DFT results

Q: What does r2SCAN ΔSCF on r2SCAN+rVV10 geometries give for a surface In atom (bonded to 3 P, and to O of the adsorbate; 0.5 Å below the adsorbate-free surface's top heavy atom) beside intact adsorbed iPrOH on clean (110) surface of InP (θ = 0.68 nm⁻²) (remark: its lab check passed, but had no case like this; its calibration, in a metal, may not carry over)?
A: The In 3d5/2 core-level binding energy (CLBE, from the surface's pre-adsorption vacuum level, aligned to one measured peak) is 449.34 eV.

Q: What does HSE06 ΔSCF on r2SCAN+rVV10 geometries give for a surface In atom (bonded to 5 O, and to Cl of the adsorbate; 1.3 Å below the adsorbate-free surface's top heavy atom) beside reacted TaCl5 (split into Cl4Ta (on In and O) and Cl (on In)) on C-type (bixbyite) In2O3(111) without adsorbates (θ = 0.56 nm⁻²) (remark: its lab check passed, but had no case like this; its calibration, in a metal, may not carry over; other products may be lower)?
A: The In 3d5/2 core-level binding energy (CLBE, from the surface's pre-adsorption vacuum level, aligned to one measured peak) is 449.92 eV.

Q: What does PBEsol ΔSCF on r2SCAN+rVV10 geometries give for a surface In atom (bonded to 3 As, and to Cl of the adsorbate; 0.5 Å below the adsorbate-free surface's top heavy atom) beside intact adsorbed MoO2Cl2 on bare In0.5Ga0.5As(110) (coverage 0.69 per nm²) (remark: its lab check passed, but had no case like this; the alloy is an ordered stand-in; its calibration, in a metal, may not carry over)?
A: The In 3d5/2 core-level binding energy (CLBE, from the surface's pre-adsorption vacuum level, aligned to one measured peak) is 449.07 eV.

Q: What does r2SCAN ΔSCF on r2SCAN+rVV10 geometries give for an In atom (in C2H6In; bonded to 2 C, and to 2 N of the surface) of the adsorbed product of the step N-H* + InMe3 → N-InMe2* + CH4 on Si(100)(2×1) with 0.5 ML NH2 and 0.5 ML H paired on each dimer, with NH2 confined to one side of the row (θ = 0.85 nm⁻²) (remark: its lab check passed, but had no case like this; its calibration, in a metal, may not carry over; the product may have lower forms)?
A: The In 3d5/2 core-level binding energy (CLBE, from the surface's pre-adsorption vacuum level, aligned to one measured peak) is 448.43 eV.